First-principles data

Calculations on a gain peak (mostly the Si-H stretch of SiH2 bonded to N and O) in the infrared difference spectrum (after less before, reacting groups only, field normal to the surface, 20 cm-1 line width) of the step O-SiMe3* + SiH2(NEt2)2 → O-SiH2(NEt2)* + SiMe3(NEt2) (earlier: SiMe3(NMe2) binds at O-H and loses NMe2 as HNMe2) on α-cristobalite SiO₂(101) surface with 4.9 single silanol groups per nm² (1.6 nm² cell) with r2SCAN+rVV10 (remark: such values missed their lab check in r2SCAN+rVV10; the product may have lower forms) yield a harmonic vibrational frequency of 2214 1/cm. Calculations on the band of the torsion of OH bonded to Ga (one mode per cell) at the reacting site before the step O-H* + SiMe3(NMe2) → O-SiMe3* + HNMe2 on amorphous InGaZnO4 with 6.9 OH per nm² (1.2 nm² cell) with r2SCAN+rVV10 (remark: such values missed their lab check in r2SCAN+rVV10; one small patch, and a learned potential made the glass) yield a harmonic vibrational frequency of 522 1/cm and a harmonic frequency of the deuterated isotopologue (D replacing H) of 381 1/cm. Calculations on the Hᵢ–V_O complex in α-quartz GeO₂ (charge +1, C1 symmetry, local vibrational mode: the highest of 4, mainly a stretch of O-H) with r2SCAN (remark: rough, as the stretch pulls hard on its neighbours) yield a harmonic frequency of 3210 1/cm, a harmonic vibrational frequency of the deuterated defect (H → D) of 2342 1/cm and a harmonic wavenumber after ¹⁶O → ¹⁸O isotopic substitution of one oxygen atom 1.00 Å from the defect's hydrogen of 3198 1/cm. With RPBE at r2SCAN's lattice, we obtain for C on O's site next to Y on Hf's site in HfO2 in Pca21 (charge +1, at a 3-fold site of O, C1 symmetry, local vibrational mode: the only one) (remark: its lab check passed, but had no case like this) a harmonic frequency of 929 1/cm.